r²SCAN+rVV10 predicts that Ag(111) on CaMoO4(101) (remark: this method failed a lab check: work of separation) has an ideal work of separation (W_sep) of 0.575 J m-2.

r²SCAN+rVV10 predicts that PrH2(111) on ScRh3(100), coincidence cell 3 has an ideal work of separation (W_sep) of 2.99 J m-2, a closest atomic contact across the interface of 1.70 angstrom and a contact potential difference Φ(film) − Φ(substrate) of -1.93 eV.

r²SCAN+rVV10 predicts that RbTbS2(0001) on NaH(100) has an ideal work of separation (W_sep) of 0.126 J m-2, a closest atomic contact across the interface of 3.00 angstrom and an interface dipole Δ of -0.646 eV.

r²SCAN+rVV10 with HSE06 band edges gives CaZrO3(100) on SnO2(100), coincidence cell 2 a valence band step from the substrate to the film of -0.0121 eV and a conduction band step from the substrate to the film of 2.77 eV.

r²SCAN+rVV10 with HSE06 band edges predicts that TeO2(100) on Cs2TeCl6(100) has a valence band step from the substrate to the film of -0.778 eV and a conduction band step from the substrate to the film of 0.159 eV.

r²SCAN+rVV10 predicts that SrTl(110) on Te3SeO8(001) (remark: this method failed a lab check: work of separation) has an ideal work of separation (W_sep) of 1.12 J m-2.

r²SCAN+rVV10 with HSE06 band edges gives Cmcm ZrSi2(001) on P-43m Cu3NbS4(110) (remark: this method failed a lab check: a barrier's change between two metals on one substrate) an electron injection barrier of 1.10 eV and a hole injection barrier of 1.47 eV.

r²SCAN+rVV10 with HSE06 band edges predicts that InOF(101) on Zn2SnO4(100) [spinel (110)] has a valence band step from the substrate to the film of -0.539 eV and a conduction band step from the substrate to the film of -0.212 eV.

r²SCAN+rVV10 gives Ba3V2O8(0001) on WSe2(0001) an ideal work of separation (W_sep) of 0.334 J m-2, a closest atomic contact across the interface of 3.53 angstrom and an interface dipole Δ of -0.428 eV.

r²SCAN+rVV10 with HSE06 band edges gives NiF2(100) on GaP(110) a valence band step from the substrate to the film of -3.13 eV and a conduction band step from the substrate to the film of 0.645 eV.

r²SCAN+rVV10 with HSE06 band edges predicts that Cu(100) on top of NaLuS2(10-14), coincidence cell 3 (remark: this method failed a lab check: a barrier's change between two metals on one substrate) has an electron injection barrier of 0.717 eV and a hole injection barrier of 2.53 eV.

r²SCAN+rVV10 gives La2O2S(0001) on CuInSe2(101) an ideal work of separation (W_sep) of 0.476 J m-2, a closest atomic contact across the interface of 1.90 angstrom and an interface dipole Δ of -1.14 eV.